compound  case  functional  remark  result
4H-SiC(0001) surface with one OH on every topmost Si atom, after substitution of Cl for 1.0 OH per nm²  0.98 nm² slab cell  r²SCAN+rVV10  on the hexagonally stacked one of this polytype's two terraces; the starting surface has a lower form  mean Bader charge before the modification (surface Si bonded to 1 Cl of the added atoms) 3.02 e; mean Bader charge after the modification (surface Si bonded to 1 Cl of the added atoms) 2.92 e; mean length of the intact back bonds to C before the modification (surface Si bonded to 1 Cl of the added atoms) 1.877 Å; mean length of the intact back bonds to C after the modification (surface Si bonded to 1 Cl of the added atoms) 1.871 Å
m-ZrO2(-111), clean before modification, with 10.5 O nm⁻² converted to 2 F each  1.33 nm² slab cell  r²SCAN+rVV10  a rebuilt layer, which a real surface needn't reach  mean Bader charge before the modification (surface Zr bonded to 1 F of the added atoms) 2.69 e; mean Bader charge after the modification (surface Zr bonded to 1 F of the added atoms) 2.70 e; mean length of the intact back bonds to O before the modification (surface Zr bonded to 1 F of the added atoms) 2.162 Å; mean length of the intact back bonds to O after the modification (surface Zr bonded to 1 F of the added atoms) 2.145 Å
initially bare Si0.5Ge0.5(100), with buckled dimers (p(2×2)), after adsorbing 4.9 HCl per nm²  1.23 nm² slab cell  r²SCAN+rVV10  a rebuilt layer, which a real surface needn't reach; one random arrangement of the alloy  mean Bader charge before the modification (surface Si bonded to 1 H of the added atoms) 0.07 e; mean Bader charge after the modification (surface Si bonded to 1 H of the added atoms) 0.82 e; mean length of the intact back bonds to Ge, Si before the modification (surface Si bonded to 1 H of the added atoms) 2.375 Å; mean length of the intact back bonds to Ge, Si after the modification (surface Si bonded to 1 H of the added atoms) 2.375 Å
Si(110), with one H on each top Si atom, after adsorbing 1.6 HCl per nm²  1.25 nm² cell  r²SCAN+rVV10  a rebuilt layer, which a real surface needn't reach  mean Bader charge before the modification (surface Si bonded to 1 H of the added atoms) 0.67 e; mean Bader charge after the modification (surface Si bonded to 1 H of the added atoms) 1.36 e; mean length of the intact back bonds to Si before the modification (surface Si bonded to 1 H of the added atoms) 2.346 Å; mean length of the intact back bonds to Si after the modification (surface Si bonded to 1 H of the added atoms) 2.338 Å
originally adsorbate-free amorphous InGaZnO4 following an uptake of 12.0 HBr per nm²  1.16 nm² slab cell  r²SCAN+rVV10  a rebuilt layer, which a real surface needn't reach; one patch of a glass that a learned potential made  mean Bader charge before the modification (lifted surface Ga bonded to 1 Br of the added atoms) 1.89 e; mean Bader charge after the modification (lifted surface Ga bonded to 1 Br of the added atoms) 1.81 e; mean length of the intact back bonds to O before the modification (lifted surface Ga bonded to 1 Br of the added atoms) 1.867 Å; mean length of the intact back bonds to O after the modification (lifted surface Ga bonded to 1 Br of the added atoms) 1.876 Å
(010)-oriented β-Ga2O3 with a hydroxylated surface (5.8 bridging and 5.8 terminal OH per nm²), treated with HCl to an adsorbed density of 5.8 nm⁻²  1.37 nm² slab cell  r²SCAN+rVV10  a rebuilt layer, which a real surface needn't reach  mean Bader charge before the modification (lifted surface O bonded to 1 H of the added atoms) -1.25 e; mean Bader charge after the modification (lifted surface O bonded to 1 H of the added atoms) -1.22 e
HF-dosed fluorinated α-Al2O3(0001), 15.3 bridging F/nm² before dosing and 4.4 HF/nm² adsorbed  1.37 nm² slab cell  r²SCAN+rVV10  a rebuilt layer, which a real surface needn't reach  mean Bader charge before the modification (lifted surface O bonded to 3 H of the added atoms) -1.73 e; mean Bader charge after the modification (lifted surface O bonded to 3 H of the added atoms) -1.22 e
Cu(111) + 6.1 S/nm² (adsorbed on the bare surface)  0.66 nm² slab cell  r²SCAN+rVV10  -  mean Bader charge before the modification (surface Cu bonded to 1 S of the added atoms) -0.03 e; mean Bader charge after the modification (surface Cu bonded to 1 S of the added atoms) 0.19 e; mean length of the intact back bonds to Cu before the modification (surface Cu bonded to 1 S of the added atoms) 2.513 Å; mean length of the intact back bonds to Cu after the modification (surface Cu bonded to 1 S of the added atoms) 2.518 Å
W(110) + 4.7 F/nm² (adsorbed on the bare surface)  0.85 nm² slab cell  r²SCAN+rVV10  -  mean Bader charge before the modification (surface W bonded to 1 F of the added atoms) -0.07 e; mean Bader charge after the modification (surface W bonded to 1 F of the added atoms) 0.22 e; mean length of the intact back bonds to W before the modification (surface W bonded to 1 F of the added atoms) 2.717 Å; mean length of the intact back bonds to W after the modification (surface W bonded to 1 F of the added atoms) 2.727 Å
rearranged bare (0001) surface of β-Si3N4 after chlorine replaces 4.0 nitrogen atoms per square nanometer in a ratio of 3 Cl to one N  1.50 nm² slab cell  r²SCAN+rVV10  a rebuilt layer, which a real surface needn't reach  mean Bader charge before the modification (lifted surface Si bonded to 3 Cl of the added atoms) 3.07 e; mean Bader charge after the modification (lifted surface Si bonded to 3 Cl of the added atoms) 3.07 e; mean length of the intact back bonds to N before the modification (lifted surface Si bonded to 3 Cl of the added atoms) 1.624 Å; mean length of the intact back bonds to N after the modification (lifted surface Si bonded to 3 Cl of the added atoms) 1.745 Å
TiN(111), with a full layer of O in the places of the next N, after adsorbing 9.7 F per nm²  0.93 nm² slab cell  r²SCAN+rVV10  a rebuilt layer, which a real surface needn't reach  mean Bader charge before the modification (lifted surface Ti bonded to 3 F of the added atoms) 2.09 e; mean Bader charge after the modification (lifted surface Ti bonded to 3 F of the added atoms) 2.42 e; mean length of the intact back bonds to O before the modification (lifted surface Ti bonded to 3 F of the added atoms) 1.957 Å; mean length of the intact back bonds to O after the modification (lifted surface Ti bonded to 3 F of the added atoms) 1.981 Å
Ir(100) + 6.8 H/nm² (adsorbed on the bare surface)  1.18 nm² slab cell  r²SCAN+rVV10  -  mean Bader charge before the modification (surface Ir bonded to 1 H of the added atoms) -0.06 e; mean Bader charge after the modification (surface Ir bonded to 1 H of the added atoms) 0.03 e; mean length of the intact back bonds to Ir before the modification (surface Ir bonded to 1 H of the added atoms) 2.673 Å; mean length of the intact back bonds to Ir after the modification (surface Ir bonded to 1 H of the added atoms) 2.680 Å
Al(110) + 1.1 H/nm² (adsorbed on the bare surface)  0.90 nm² slab cell  r²SCAN+rVV10  -  mean Bader charge before the modification (surface Al bonded to 1 H of the added atoms) -0.07 e; mean Bader charge after the modification (surface Al bonded to 1 H of the added atoms) 0.84 e; mean length of the intact back bonds to Al before the modification (surface Al bonded to 1 H of the added atoms) 2.789 Å; mean length of the intact back bonds to Al after the modification (surface Al bonded to 1 H of the added atoms) 2.856 Å
initially bare AlN(10-10), after replacing 2.2 N per nm² by 3 F each  0.93 nm² cell  r²SCAN+rVV10  -  mean Bader charge before the modification (surface Al bonded to 1 F of the added atoms) 2.47 e; mean Bader charge after the modification (surface Al bonded to 1 F of the added atoms) 2.53 e; mean length of the intact back bonds to N before the modification (surface Al bonded to 1 F of the added atoms) 1.861 Å; mean length of the intact back bonds to N after the modification (surface Al bonded to 1 F of the added atoms) 1.885 Å
HfO2(-111) in the monoclinic phase, hydroxylated, with 2.3 atop and 2.3 bridge-site OH per nm² and 4.6 OH per nm² exchanged for Cl  1.31 nm² slab cell  r²SCAN+rVV10  -  mean Bader charge before the modification (surface Hf bonded to 1 Cl of the added atoms) 2.72 e; mean Bader charge after the modification (surface Hf bonded to 1 Cl of the added atoms) 2.69 e; mean length of the intact back bonds to O before the modification (surface Hf bonded to 1 Cl of the added atoms) 2.165 Å; mean length of the intact back bonds to O after the modification (surface Hf bonded to 1 Cl of the added atoms) 2.139 Å
previously adsorbate-free (110) face of rutile-structure SnO2 loaded with 7.0 HCl per square nanometer  1.29 nm² slab cell  r²SCAN+rVV10  a rebuilt layer, which a real surface needn't reach; sensitive to the slab's thickness  mean Bader charge before the modification (surface O bonded to 1 H of the added atoms) -1.22 e; mean Bader charge after the modification (surface O bonded to 1 H of the added atoms) -1.29 e; mean length of the intact back bonds to Sn before the modification (surface O bonded to 1 H of the added atoms) 1.978 Å; mean length of the intact back bonds to Sn after the modification (surface O bonded to 1 H of the added atoms) 2.072 Å
originally bare (10-10) face of wurtzite-type ZnO after uptake of 8.9 HBr molecules per square nanometer  1.34 nm² slab cell  r²SCAN+rVV10  a rebuilt layer, which a real surface needn't reach  mean Bader charge before the modification (surface Zn bonded to 1 Br of the added atoms) 1.24 e; mean Bader charge after the modification (surface Zn bonded to 1 Br of the added atoms) 1.25 e; mean length of the intact back bonds to O before the modification (surface Zn bonded to 1 Br of the added atoms) 1.888 Å; mean length of the intact back bonds to O after the modification (surface Zn bonded to 1 Br of the added atoms) 2.009 Å
previously adsorbate-free (110) face of rutile-structure TiO2 loaded with 0.9 HBr per square nanometer  1.15 nm² slab cell  r²SCAN+rVV10  sensitive to the slab's thickness  mean Bader charge before the modification (surface Ti bonded to 1 Br of the added atoms) 2.33 e; mean Bader charge after the modification (surface Ti bonded to 1 Br of the added atoms) 2.29 e; mean length of the intact back bonds to O before the modification (surface Ti bonded to 1 Br of the added atoms) 1.911 Å; mean length of the intact back bonds to O after the modification (surface Ti bonded to 1 Br of the added atoms) 1.993 Å
Pt(111) + 1.2 I/nm² (adsorbed on the bare surface)  0.80 nm² slab cell  r²SCAN+rVV10  r2SCAN+rVV10's magnetism here may be an artefact  mean Bader charge before the modification (surface Pt bonded to 1 I of the added atoms) -0.05 e; mean Bader charge after the modification (surface Pt bonded to 1 I of the added atoms) -0.06 e; mean length of the intact back bonds to Pt before the modification (surface Pt bonded to 1 I of the added atoms) 2.782 Å; mean length of the intact back bonds to Pt after the modification (surface Pt bonded to 1 I of the added atoms) 2.818 Å
initially clean GaN(10-10) with 1.0 nm⁻² of N replaced, each by 3 Cl  0.99 nm² slab cell  r²SCAN+rVV10  -  mean Bader charge before the modification (surface Ga bonded to 1 Cl of the added atoms) 1.62 e; mean Bader charge after the modification (surface Ga bonded to 1 Cl of the added atoms) 1.67 e; mean length of the intact back bonds to N before the modification (surface Ga bonded to 1 Cl of the added atoms) 1.918 Å; mean length of the intact back bonds to N after the modification (surface Ga bonded to 1 Cl of the added atoms) 1.939 Å
initially bare Mo(110), after adsorbing 10.7 S per nm²  0.84 nm² cell  r²SCAN+rVV10  -  mean Bader charge before the modification (surface Mo bonded to 2 S of the added atoms) -0.07 e; mean Bader charge after the modification (surface Mo bonded to 2 S of the added atoms) 0.38 e; mean length of the intact back bonds to Mo before the modification (surface Mo bonded to 2 S of the added atoms) 2.695 Å; mean length of the intact back bonds to Mo after the modification (surface Mo bonded to 2 S of the added atoms) 2.687 Å
initially bare diamond(100), with symmetric dimers (2×1), after adsorbing 15.8 O per nm²  1.01 nm² cell  r²SCAN+rVV10  a rebuilt layer, which a real surface needn't reach; r2SCAN+rVV10's magnetism here may be an artefact  mean Bader charge before the modification (surface C bonded to 1 O of the added atoms) -0.02 e; mean Bader charge after the modification (surface C bonded to 1 O of the added atoms) 0.70 e; mean length of the intact back bonds to C before the modification (surface C bonded to 1 O of the added atoms) 1.531 Å; mean length of the intact back bonds to C after the modification (surface C bonded to 1 O of the added atoms) 1.556 Å
Ag(100) + 18.1 Br/nm² (adsorbed on the bare surface)  1.33 nm² slab cell  r²SCAN+rVV10  a rebuilt layer, which a real surface needn't reach  mean Bader charge before the modification (surface Ag bonded to 2 Br of the added atoms) 0.02 e; mean Bader charge after the modification (surface Ag bonded to 2 Br of the added atoms) 0.19 e; mean length of the intact back bonds to Ag before the modification (surface Ag bonded to 2 Br of the added atoms) 2.884 Å; mean length of the intact back bonds to Ag after the modification (surface Ag bonded to 2 Br of the added atoms) 2.883 Å
NiAl(110) slab, initially bare, with H surface coverage of 26.0 atoms per square nanometre  0.92 nm² slab cell  r²SCAN+rVV10  a rebuilt layer, which a real surface needn't reach  mean Bader charge before the modification (surface Al bonded to 2 H of the added atoms) 1.51 e; mean Bader charge after the modification (surface Al bonded to 2 H of the added atoms) 2.12 e; mean length of the intact back bonds to Ni before the modification (surface Al bonded to 2 H of the added atoms) 2.510 Å; mean length of the intact back bonds to Ni after the modification (surface Al bonded to 2 H of the added atoms) 2.466 Å